At the HSE06 with spin-orbit coupling where it matters, at 300 K level, tetragonal Ga<sub>2</sub>SnTe (I-42d) shows a hole density-of-states effective mass (HSE06) of 0.50 m_e.
At the HSE06 with spin-orbit coupling where it matters, at 300 K level, chalcopyrite As<sub>2</sub>BeSi (carriers: holes) shows a hole density-of-states effective mass (HSE06) of 0.60 m_e.
According to HSE06 with spin-orbit coupling where it matters, at 300 K, Ga2SbS4 (P4/nnc) has a hole density-of-states effective mass (HSE06) of 3.63 m_e.
At the HSE06 with spin-orbit coupling where it matters, at 300 K level, hexagonal gallium monotelluride shows a hole density-of-states effective mass (HSE06) of 0.34 m_e.